Computed values

aluminum nitride (AlN), boron replacing aluminum paired with carbon replacing nitrogen, charge -1, atom: C with 1 B at 1.63 Å and 3 Al at 1.94 to 1.95 Å, part of the defect by r²SCAN => QTAIM atomic charge of C in the ground state -2.80 e
gaseous LaCp2, name: bis(cyclopentadienyl)lanthanum by ωB97M-V//ωB97X-D3(BJ) (remark: not checked against measurements) => ionization energy without geometry relaxation 4.50 eV, adiabatic ionisation energy 4.52 eV
H⁻ formation from gaseous GeHFCl2 by electron-induced ion-pair dissociation, leaving GeFCl2⁺ by ωB97M-V//ωB97X-D3(BJ) (remark: not checked against measurements) => thermodynamic threshold (T = 0 K) 11.49 eV
θ-tantalum nitride (space group P-6m2), hafnium replacing tantalum by GGA-PBEsol (remark: a doubtful electronic state; not checked against measurements) => hydrostatic strain-induced shift in formation energy at ΔV/V = -1.5% 72 meV, hydrostatic strain-induced shift in formation energy at ΔV/V = +1.5% -73 meV, strain-induced change in formation energy, (001) biaxial strain of -2% 163 meV, strain-induced change in formation energy, (001) biaxial strain of +2% -172 meV, change in defect formation energy at -1% strain under uniaxial stress along [100] 33 meV, change in defect formation energy at +1% strain under uniaxial stress along [100] -27 meV
a-Si3N4 with 4.3 NH2/nm² and 4.3 NH/nm², H2O adsorbed on a full inhibitor layer of HCOOH (bound by HCOOH + NH2* → CHO2* + NH3; 4.3 per nm²), surface cell area 1.16 nm² by HSE06-D3(BJ)//r2SCAN+rVV10 (remark: r2SCAN+rVV10 missed its lab check on layers' densities and losses; one patch of a glass that a learned potential made; the slab has a lower form) => E_ads of the molecule (negative = bound) -0.48 eV
Mo(110) surface with a 1/2 ML (2×1) oxygen overlayer in threefold sites, surface Mo atom (bonded to O and 10 Mo, and to C of the adsorbate; 1.0 Å below the adsorbate-free surface's top heavy atom) beside reacted GaEt3 (split into C4H10Ga (on O) and C2H5 (on Mo)), coverage 0.89 × 10¹⁴ cm⁻² by r2SCAN ΔSCF on r2SCAN+rVV10 geometries (remark: its lab check passed, but had no case like this; other products may be lower) => Mo 3d5/2 BE (vs. E_F, one-point calibration to experiment) 228.18 eV, Mo 3d5/2 core-level shift with respect to the substrate line 0.28 eV, initial-state contribution to the substrate-referenced molybdenum 3d5/2 binding-energy shift 0.36 eV, Mo 3d5/2 core-level shift from the substrate line (final-state part only) -0.08 eV
gaseous YFCl2 by PBE0-D3(BJ) => Y-F bond length (central atom to ligand) 1.962 angstrom, Y-Cl bond length (central atom to ligand) 2.448 angstrom, IAO partial charge of the central Y atom 1.47 e, QTAIM atomic charge q(Y) at the central atom 2.23 e
Si-on-Ta antisite defect 0.8 Å under the Si-terminated (10-12) face of TaSi2, Si displaced from the lattice site after relaxation by BEEF-vdW on rescaled rev-vdW-DF2 geometries (remark: the same calculation in rev-vdW-DF2 missed its lab check on pure metals) => E_f(Si_Ta) with respect to solid Si and Ta 2.50 eV, segregation energy relative to the equivalent site 4.2 Å below the surface (negative if this site is favored) -1.55 eV
low-density non-crystalline InGaZnO4 (mass density 4.75 g/cm³), O atom (bonded to 2 In and 1 Ga; 3.83 Å from the defect) at interstitial H (charge +1; as a hydroxyl; nearest metals Ga at 2.4 Å, Zn at 2.6 Å, Ga at 3.2 Å, In at 3.2 Å and Ga at 3.4 Å) by r²SCAN (remark: not checked against measurements; a learned potential made the glass; includes a lasting rearrangement of the glass; without the cell's charged background, about 0.2 eV higher per unit of positive charge; with the core hole its sign may differ) => initial-state O 1s core-level binding energy shift relative to the O average in the defect-free film -0.17 eV, ΔE_B(O 1s, initial state) with respect to the same site in the defect-free cell 0.16 eV
bare W(110) surface, Br atom (in Br4Hf; bonded to Hf, and to W of the surface; one of 2 alike) of reacted HfBr4 (split into Br2Hf (on W) and 2 × Br (on W)), coverage 0.88 × 10¹⁴ cm⁻² by r2SCAN+rVV10 (remark: other products may be lower) => r(Br-Hf) 2.60 angstrom, r(Br_ads–W_surf) 2.77 angstrom, vertical distance above the highest heavy atom of the adsorbate-free surface 2.8 angstrom
the reaction Mo(OH)Cl4* → MoOCl4* + H* on Si-terminated tetragonal MoSi2(112) by rev-vdW-DF2 (remark: this method missed its lab check) => forward barrier E_a,fwd, referenced to the adsorbed reactant 1.24 eV
hydroxylated MgO (111) facet (initially 13.1 bridging OH/nm²) at a surface uptake of 4.4 HF/nm², reaction HF(g) → HF(surface, split or whole), 0.92 nm² supercell by rev-vdW-DF2//r2SCAN+rVV10 (remark: not checked against measurements; a rebuilt layer, which a real surface needn't reach) => cumulative average reaction energy up to this coverage, starting from zero -1.48 eV, average reaction energy from 2.2 per nm² to this coverage -1.51 eV
CH3CHCHN(CH3)CH3(ads) on Al-terminated CuAl2(001), θ phase by RPBE//rev-vdW-DF2 (remark: the same calculation in rev-vdW-DF2 missed its lab check) => adsorption energy E_ads (negative = bound) -0.31 eV, formation energy relative to CH4(g), NH3(g) and H2(g) 5.47 eV
dehydrated a-SiO2 (1.4 free OH nm⁻², strained and exposed Si), full inhibitor layer of aniline (bound by aniline → C6H6N* + H*, opening a bond of the surface), surface cell area 1.45 nm², 1.4 molecules nm⁻² by r2SCAN+rVV10 (remark: one more molecule would fit; one patch of a glass that a learned potential made; sensitive to the site; the slab has a lower form) => average length of the N–Si bonds anchoring the molecules to the surface 1.72 angstrom, mean q_B of the largest adsorbed fragment of each molecule -0.76 e, change in surface dipole moment per simulation cell from the uninhibited surface (positive when its positive end faces outward) 0.21 e Å
otherwise hydrogen-saturated 2×1 silicon (001) surface, band of the scissor of SiH2 bonded to Ge and Si (one mode per cell) at the reacting site after the step Si2H6(g) → Si2H5* + H* (at the two atoms of one dimer (bare Si and bare Ge)), 2.4 nm² surface cell by r2SCAN+rVV10 (remark: the product may have lower forms) => band composition (share of the assigned motion) 79 %
one Sb interstitial in porous carbon-doped oxide (SiCOH) with a methyl-to-Si ratio of 2/3, charge state +1, E_F at midgap, averaged over the lowest-energy site of each cell by r2SCAN+rVV10 on r2SCAN geometries (remark: not checked against measurements; the glass is a bond-switching model) => E_sol vs. bulk Sb 2.82 eV, solution energy relative to a free Sb atom 0.03 eV
amorphous organosilica (SiCOH) with a quarter of its siloxane linkages replaced by Si-CH2-Si (represented by Si32C16O48H32), reaction Si-C + H2O → Si-OH + H-C of one molecule with one Si-C bond, transition state for one representative 1.86 Å Si–C bond, attacked Si coordinated by 2 O and 2 C, leaving C by 2 H and 2 Si at 108°, 110° and 118° to that bond by r2SCAN+rVV10 (remark: the glass is a bond-switching model) => imaginary normal-mode frequency with the remainder of the glass matrix immobilized 919 cm⁻¹, d(Si–C) between the attacked and leaving atoms 2.28 angstrom, r(Si_attacked–O_molecule) 1.92 angstrom, distance between the attacking molecule's oxygen and the transferring hydrogen 1.28 angstrom, d(C_leaving–H_transferred) 1.29 angstrom
Ti_6 cluster adsorbed on Ir(111), no chemical reaction with the support by GGA-PBEsol (remark: the same calculation in r2SCAN+rVV10 missed its lab check; a larger cell may hold a lower, longer shape) => energy of the heaped or upright form less the flat-lying form 2.27 eV
the reaction CH3C(CH2)(CH3)NH2* → CH3C(CH)(CH3)NH2* + H* on Rh(111) by optB88-vdW//rev-vdW-DF2 (remark: the same calculation in rev-vdW-DF2 missed its lab check) => forward barrier E_a,fwd, referenced to the adsorbed reactant 0.44 eV
beryllium oxide (BeO) (space group P63mc), slip by 1/3[-1-123] on the (11-22) plane, slip between atomic layers separated by 0.86 Å by r²SCAN => magnitude of the slip vector 5.133 angstrom
amorphous phase of In-Ga-Zn-O with 2:2:1 cation stoichiometry, In atom (neighbours O at 2.10, 2.12, 2.13 and 2.19 Å; H at 1.81 Å; nearest metal Zn at 3.11 Å; 1.81 Å from the defect) at interstitial H (charge -1; as H on metal; nearest metals In at 1.8 Å, Ga at 1.9 Å, Zn at 3.3 Å, In at 3.4 Å and In at 3.4 Å) by r²SCAN (remark: such values missed their lab check, which had only other elements; a learned potential made the glass; usually not the lowest form at this charge; includes a lasting rearrangement of the glass; the sign means little, as η is near 1) => quadrupole coupling constant C_Q of ¹¹⁵In -68 MHz, EFG tensor asymmetry 0.93
MoO2Cl2 precursor or reactant on a fluorinated hexagonal wurtzite ZnO(10-10) surface with 11.9 fluorine atoms per nm², coverage 0.75 per nm², reacted: split into MoO2Cl (on F, O and Zn) and Cl (on Zn), 1 Mo-Cl bond opened by r2SCAN+rVV10 (remark: not checked against measurements; the surface is metastable, as it has a lower form; other products may be lower) => reaction energy for chemisorption from the gas, with reaction at the surface (negative = exothermic) -1.87 eV
gas-phase reaction Fe(CO)5 → Fe(CO)4 + CO by a collision-limit estimate on ωB97M(2)//PBE0-D3(BJ) (remark: not checked against measurements; far from the other functionals; a ground state's spin is unsure) => log10 of the upper-bound first-order rate constant (s⁻¹) in the high-pressure limit at 200 °C -8.4, log10 of the upper-bound first-order rate constant (s⁻¹) in the high-pressure limit at 300 °C -3.5, log10 of the upper-bound first-order rate constant (s⁻¹) in the high-pressure limit at 400 °C -0.1
intermediate in the gas-phase ligand metathesis MoO2Cl2 + BH3 → MoH(O)2Cl + BH2Cl, singlet, whose only reacting bonds are the old Mo-Cl and the new Mo-H, off the path by ωB97X-D3(BJ) => S − S(separated reactants) at 298 K and 1 bar -129.9 J/(mol K), r_O–B (extra reactant–reactant bond) 1.36 angstrom, O–B Mayer BO (additional inter-reactant bond) 1.12, net Hirshfeld charge on the first reactant moiety -0.08 e
wurtzite GaN with B on 8.33% of the cation sites, (0001) film at 0% biaxial strain, one quasi-random Ga44B4N48 cell, uniform polarization reversal through the layered hexagonal structure by HSE06 on r2SCAN+rVV10 geometries => calculated electronic band gap (at the transition state) 3.54 eV
the reaction SiCl2CH3* → SiClCH3* + Cl* on Cu(111) by rev-vdW-DF2 (remark: not checked against measurements) => ΔE_rxn (species adsorbed separately) 0.04 eV
free pair of neutral boron and iodine atoms, spin treatment: unrestricted, state: lowest found by scalar-relativistic PBE0 (remark: unlike r2SCAN's) => net number of unpaired electrons at 0.5 Å 0.00, net number of unpaired electrons at 1 Å 0.00
reactant complex of the gas-phase protolysis Rh(C2H4)2(acac) + HCOOH → Rh(C2H4)2(HCOO) + Hacac, singlet; Hacac: acetylacetone (enol), acac: acetylacetonate by ωB97M-V//ωB97X-D3(BJ) (remark: not checked against measurements) => enthalpy relative to the separated reactants at 298 K -36.1 kJ mol⁻¹
an isolated pair of neutral Mn and Cs atoms, lowest electronic state found, head-on collision, by centre-of-mass energy by scalar-relativistic ωB97M-V (remark: not checked against measurements) => closest-approach distance at 1 eV 2.639 angstrom, closest-approach distance at 3 eV 2.133 angstrom, closest-approach distance at 10 eV 1.722 angstrom, closest-approach distance at 30 eV 1.420 angstrom, closest-approach distance at 100 eV 1.116 angstrom, closest-approach distance at 300 eV 0.869 angstrom
C-type dysprosium oxide, carbon replacing dysprosium, 24d site, 6-fold O coordination, mean distance 2.28 Å by r²SCAN => carbon Bader net charge at a total defect charge of +1 2.30 e, carbon Bader net charge at a total defect charge of -1 1.12 e, carbon Bader net charge at a total defect charge of -2 0.49 e, carbon Bader net charge at a total defect charge of -3 -0.13 e
HCO(a) → CH(a) + O(a) on the Si-terminated (10-12) face of NbSi2 by optB88-vdW//rev-vdW-DF2 (remark: not checked against measurements; the surface itself rearranges) => ΔE_rxn (species adsorbed separately) -1.96 eV
coherent epitaxial Ir layer on clean ZrN(100) by RPBE (remark: the same calculation in r2SCAN+rVV10 missed its lab check on wetting) => energy cost per film atom of growing monolayer 1 from strain-free bulk metal (negative when wetting is favoured) 1.48 eV, Δγ for the first monolayer, bulk-metal reference 2.26 J m-2, mean adatom binding energy in the first ML, gas-phase atom reference (positive = bound) 5.05 eV